First-principles data

monoclinic Pt₄Ni₄Ge₃Si₅ [Pm] / RPBE / density of states within about 0.4 eV of the Fermi level 0.287 states/eV per atom
orthorhombic GaAlB₂N₄ [Amm2], ε_[100] = -1%, uniaxial / DFT (PBEsol) / volume 8.2 Å³/atom
ScIn2AlO6 [Cm], -1% biaxial strain in the (010) plane / DFT-LDA / volume 11.3 Å³/atom
CaMgHfGe2 [Cmmm], -2% biaxial strain in the (001) plane / DFT (PBE) / density of states within about 0.2 eV of the Fermi level 0.287 states/eV per atom / energy relative to the unstrained cell 7.889 meV/atom / mean in-plane stress, positive in tension -3.063 GPa
rhombohedral Ta₃WC₄ [R3̄m], at a pressure of 5 GPa / PBE+rVV10L / calculated band gap 0.00 eV
GeSnO3 [Pm-3m] / r2SCAN meta-GGA / formation energy -1.10 eV/atom
monoclinic GeSiAs₂O [Cc] / DFT (PBEsol) / lowest optical phonon at the zone centre (negative if imaginary) 61.45 cm⁻¹
orthorhombic ordered Ga₀.₂₅Al₀.₇₅As [Amm2], ε_[100] = -3%, uniaxial / CHGNet 0.3.0 (machine-learned potential) / volume 23.5 Å³/atom
IrAl2 [P4/mmm] / DFT (PBEsol) / lattice constant a 4.253 Å / lattice constant c 2.796 Å / density 8.082 g/cm³ / mean distance to the nearest neighbour 2.545 Å
SrFe2TiO6 [R3] / MACE-MPA-0 (machine-learned potential) / lowest optical phonon at the zone centre (negative if imaginary) 109.6 cm⁻¹
Ba2S3 [I41md] / MACE-MPA-0 (machine-learned potential) / formation energy -1.64 eV/atom
trigonal TaMoS₂Te₂ [P3m1] / r2SCAN meta-GGA / density of states within about 0.2 eV of the Fermi level 0.561 states/eV per atom
trigonal Sn₃N₄ [P31c] / DFT (PBEsol) / volume 16.9 Å³/atom
SnSi3CGe3 [Cm] / DFT (PBEsol) / volume 19.3 Å³/atom
tetragonal Ba₂TiZrO₆ [P4/mmm], ε_[100] = -1%, uniaxial / LAK / hole mass (harmonic mean over directions) 1.389 m_e
rhombohedral Y₄AgHg₂Cd [R3̄m] / DFT (PBEsol) / formation energy -0.49 eV/atom
tetragonal MnNiAl₄ [I4/mmm] / DFT (PBE) / density of states within about 0.2 eV of the Fermi level 0.355 states/eV per atom
Hf3TiO8 [P4/mmm] / PET-MAD-S 1.6 (machine-learned potential) / volume 10.4 Å³/atom
trigonal TiNbCN [P3m1] / TPSS / density of states within about 0.2 eV of the Fermi level 0.739 states/eV per atom / mean Fermi velocity 2.479 10⁵ m/s
ReTeMo2O12 [I4mm] / DFT (PBE) / density 5.173 g/cm³ / mean distance to the nearest neighbour 1.860 Å / lattice constant a 7.602 Å / lattice constant c 7.750 Å / mean distance from the Re site to its 6 nearest neighbours 1.896 Å
WVS2Te2 [P3m1], +1.5% biaxial strain in the (0001) plane / PBE+D3(BJ) / volume 20.6 Å³/atom
BaCaMn2Bi4 [P4mm] / DFT (PBEsol) (remark: not the ground state) / volume 28.4 Å³/atom
TbCd2Ga [Fm-3m] / DFT (PBE) / magnetic moment 1.63 μB/atom
tetragonal ordered Sc₀.₅In₀.₅N [P4/mmm] / DFT (PBEsol) / electron effective mass 0.11 m_e
tetragonal VZn₂Al [P4/mmm], biaxial ε∥ = -1%, (100) plane / DFT (PBE) / lowest optical phonon at the zone centre (negative if imaginary) 163.6 cm⁻¹
In4TeSe2S [P3m1], -3.6% uniaxial strain along [1-100] / PBE+D3 (remark: doubtful: the gap is so narrow that the bands may be crossed or inverted) / calculated smallest direct gap 0.032 eV
LaAlTa2O8 [C2], +2% biaxial strain in the (100) plane, other dimensions held / r2SCAN meta-GGA (remark: doubtful) / hole mass (harmonic mean over directions) 2.932 m_e
HfSTe, nanosheet, under an in-plane biaxial strain of +1.5% / r2SCAN meta-GGA (remark: doubtful) / ionization potential 5.89 eV
tetragonal Ti₂CS₂ [I4/mmm], biaxial ε∥ = -1%, (001) plane / PBE+D3(BJ) / volume 16.4 Å³/atom
ZrSeTe, nanosheet, uniaxial strain εyy = +1.6%, y in-plane and ⊥ shortest lattice vector / PET-OMat-S (machine-learned potential) / energy relative to the unstrained cell 1.514 meV/atom / uniaxial stress, positive in tension 0.692 N/m
orthorhombic NiCdGa₄Bi₄ [C222], at a pressure of 1.5 GPa / DFT (PBEsol) / density of states within about 0.2 eV of the Fermi level 0.491 states/eV per atom
W3MoS4Se4 [Pmm2], -1% biaxial strain in the (010) plane / GFN1-xTB (tight binding) / calculated band gap 1.38 eV